compound; case; theory; remark; result
amorphous ZrO2 sandwiched between two Pt(111) electrodes; model's only Zr atom bonded to five O in the amorphous ZrO2 in a stack; PBEsol on r2SCAN geometries; "atoms' shifts narrowly missed their lab check; one small model of the interface; the shift's zero is unsure by a few tenths of an eV"; initial-state Zr 3d binding-energy shift (relative to the mean line 3 to 5.5 Å from the metal in the amorphous ZrO2) -1.17 eV
amorphous ZrO2 sandwiched between TiN(001) electrodes; model's only Zr atom bonded to five O in the amorphous ZrO2 in a stack; PBEsol on r2SCAN geometries; "atoms' shifts narrowly missed their lab check; one small model of the interface; the stack has a lower, rebuilt form; the shift's zero is unsure by a few tenths of an eV"; initial-state Zr 3d binding-energy shift (relative to the mean line 3 to 5.5 Å from the metal in the amorphous ZrO2) 0.07 eV
orthorhombic Hf0.5Zr0.5O2 film between (001)-oriented tungsten electrodes, with 6.0 extra oxygen atoms per square nanometer; model's only Zr atom bonded to eight O in the orthorhombic Hf0.5Zr0.5O2 in a stack; PBEsol on r2SCAN geometries; "atoms' shifts narrowly missed their lab check; one small model of the interface; the stack has a lower, rebuilt form; the shift's zero is unsure by a few tenths of an eV"; initial-state Zr 3d binding-energy shift (relative to the mean line 3 to 5.5 Å from the metal in the orthorhombic Hf0.5Zr0.5O2) 0.33 eV